Simulation summary

## amorphous In-Ga mixed oxide with a molar In-to-Ga ratio of 3:1, In atom (bonded to 6 O at 2.08 to 2.45 Å), defect-free, melt-quenched sample 7
HSE06 on r2SCAN geometries results
remark: such values missed their lab check, which had only other elements; a learned potential made the glass; the sign means little, as η is near 1
QCC C_Q for In-115: -240 MHz

## amorphous In-Ga mixed oxide with a molar In-to-Ga ratio of 1:1, In atom (bonded to 4 O and 1 H; to 5 O without the defect; 2.12 Å from the defect) at an O vacancy holding one H (charge +1; as H on metal; the missing O was bonded to 1 In and 2 Ga; nearest metals Ga at 1.9 Å, In at 2.2 Å, Ga at 2.4 Å, Ga at 2.9 Å and Ga at 3.5 Å)
DFT-r2SCAN results
remark: such values missed their lab check, which had only other elements; a learned potential made the glass
QCC C_Q for In-115: 144 MHz
electric field gradient asymmetry parameter: 0.69

## amorphous indium gallium zinc oxide with an atomic ratio of In:Ga:Zn = 10:1:1, In atom (bonded to 6 O at 2.13 to 2.36 Å), defect-free, melt-quenched sample 5
HSE06 on r2SCAN geometries results
remark: such values missed their lab check, which had only other elements; a learned potential made the glass
QCC C_Q for In-115: -143 MHz

## amorphous In-Zn mixed oxide with a molar In-to-Zn ratio of 2:1, In atom (bonded to 5 O; 3.41 Å from the defect) at an O vacancy holding one H (charge +1; as H on metal; the missing O was bonded to 1 In and 2 Zn; nearest metals Zn at 1.9 Å, In at 1.9 Å, Zn at 2.4 Å, In at 3.4 Å and In at 3.5 Å)
DFT-r2SCAN results
remark: such values missed their lab check, which had only other elements; a learned potential made the glass
QCC C_Q for In-115: 164 MHz
electric field gradient asymmetry parameter: 0.57

## glassy In$_2$O$_3$, In atom (bonded to 5 O; to 6 O without the defect; 2.64 Å from the defect) at an O vacancy (charge 0; the missing O was bonded to 4 In; nearest metals In at 1.7 Å, In at 2.2 Å, In at 2.3 Å, In at 2.6 Å and In at 3.8 Å)
HSE06 on r2SCAN geometries results
remark: such values missed their lab check, which had only other elements; a learned potential made the glass; it may ionize in a larger cell; includes a lasting rearrangement of the glass
QCC C_Q for In-115: -345 MHz

## amorphous indium gallium zinc oxide with an atomic ratio of In:Ga:Zn = 5:1:3, In atom (bonded to 5 O; 3.99 Å from the defect) at interstitial H (charge -1; as H on metal; nearest metals In at 2.0 Å, In at 2.0 Å, Zn at 2.6 Å, Zn at 3.0 Å and Ga at 3.2 Å)
HSE06 on r2SCAN geometries results
remark: such values missed their lab check, which had only other elements; a learned potential made the glass; usually not the lowest form at this charge; the sign means little, as η is near 1
QCC C_Q for In-115: -115 MHz

## amorphous In-Ga mixed oxide with a molar In-to-Ga ratio of 2:1, In atom (bonded to 6 O; to 5 O without the defect; 3.66 Å from the defect) at an O vacancy (charge +2; the missing O was bonded to 3 In and 1 Ga; nearest metals In at 2.3 Å, Ga at 2.4 Å, In at 2.5 Å, In at 3.2 Å and Ga at 3.5 Å)
HSE06 on r2SCAN geometries results
remark: such values missed their lab check, which had only other elements; a learned potential made the glass
QCC C_Q for In-115: 180 MHz

## amorphous In-Ga mixed oxide with a molar In-to-Ga ratio of 1:5, In atom (bonded to 6 O; 3.32 Å from the defect) at an O vacancy with one H 2.8 Å away (charge -1; as H on metal; the missing O was bonded to 3 Ga; the metals nearest to the vacant site are Ga at 1.5 Å, Ga at 1.7 Å, Ga at 2.2 Å, Ga at 3.2 Å and Ga at 3.3 Å)
LAK on r2SCAN geometries results
remark: such values missed their lab check, which had only other elements; a learned potential made the glass; metals trap two of the electrons, and in HSE06 such forms are almost never as stable as charge +1
QCC C_Q for In-115: -149 MHz

## amorphous In-Ga mixed oxide with a molar In-to-Ga ratio of 1:2, In atom (neighbours O at 2.10, 2.10, 2.14 and 2.16 Å; H at 1.86 Å; nearest metal In at 3.10 Å; 1.86 Å from the defect) at interstitial H (charge -1; as H on metal; nearest metals In at 1.9 Å, In at 2.0 Å, Ga at 3.2 Å, Ga at 3.2 Å and In at 3.5 Å)
LAK on r2SCAN geometries results
remark: such values missed their lab check, which had only other elements; a learned potential made the glass; usually not the lowest form at this charge; includes a lasting rearrangement of the glass
QCC C_Q for In-115: -214 MHz
electric field gradient asymmetry parameter: 0.60

## amorphous indium gallium zinc oxide with an atomic ratio of In:Ga:Zn = 1:3:6, In atom (bonded to 5 O; to 6 O without the defect; 2.59 Å from the defect) at an O vacancy holding two H (charge +2; as one H on metal and a hydroxyl; the missing O was bonded to 3 In and 1 Zn; nearest metals In at 2.2 Å, In at 2.4 Å, Zn at 2.5 Å, In at 3.1 Å and In at 3.2 Å)
DFT-r2SCAN results
remark: such values missed their lab check, which had only other elements; a learned potential made the glass
QCC C_Q for In-115: 256 MHz
electric field gradient asymmetry parameter: 0.88

## amorphous In-Zn mixed oxide with a molar In-to-Zn ratio of 1:1, In atom (bonded to 6 O; 3.83 Å from the defect) at interstitial H (charge -1; as H on metal; nearest metals Zn at 1.6 Å, Zn at 1.6 Å, In at 2.9 Å, In at 2.9 Å and In at 3.2 Å)
HSE06 on r2SCAN geometries results
remark: such values missed their lab check, which had only other elements; a learned potential made the glass; usually not the lowest form at this charge; includes a lasting rearrangement of the glass
QCC C_Q for In-115: 310 MHz

## amorphous indium gallium zinc oxide with an atomic ratio of In:Ga:Zn = 3:1:1, In atom (with a share of the trapped electrons; neighbours O at 2.14, 2.15, 2.16 and 2.25 Å; nearest metal Zn at 2.55 Å; 2.93 Å from the defect) at interstitial H (charge -1; as a hydroxyl; nearest metals Ga at 2.5 Å, In at 2.7 Å, Ga at 2.7 Å, In at 2.9 Å and Ga at 3.1 Å)
LAK on r2SCAN geometries results
remark: such values missed their lab check, which had only other elements; a learned potential made the glass; it may ionize in a larger cell; metals trap two of the electrons, and in HSE06 such forms are almost never as stable as charge +1; includes a lasting rearrangement of the glass
QCC C_Q for In-115: -132 MHz
electric field gradient asymmetry parameter: 0.15